Calculated properties

At the r2SCAN+rVV10 level, BaGe$_{2}$O$_{5}$ (space group Cmce) shows an elastic shear modulus of 67 GPa and an E of 171 GPa. At the r²SCAN level, Bi$_{2}$Si$_{3}$O$_{9}$ (space group P6$_{3}$/m) shows a cell volume per atom of 14 Å^3/atom. At the r²SCAN level, Mn$_{7}$Pt$_{9}$ (space group I4/mmm) shows a crystal density of 15.01 g cm⁻³, a ΔE vs. competing phases of 4 meV/atom, a cohesive energy per atom of 5.30 eV atom⁻¹ and a density of states at the Fermi level of 0.31 per eV per atom. At the r2SCAN+rVV10 level, RbY(SeO$_{4}$)$_{2}$ (space group P$\bar{3}$m1) shows a magnetic moment per atom of 0.0 μB per atom. At the r2SCAN+rVV10, averaged at 300 K level, ordered Sn$_{0.5}$Ge$_{0.5}$O$_{2}$ (space group I$\bar{4}$) shows a ⟨m$_{h}$*⟩ of 7.78 m₀. At the r2SCAN+rVV10 level, GaAl3 (space group Pm-3m) shows a compression modulus of 84 GPa. At the r2SCANh level, AgZn$_{2}$GaSe$_{4}$ (space group I$\bar{4}$2m) shows a magnetic moment per atom of 0.0 μB per atom. At the r2SCAN+U level, GaCrTeO6 (space group P42nm) shows a magnetic moment per atom of 0.0 μB per atom.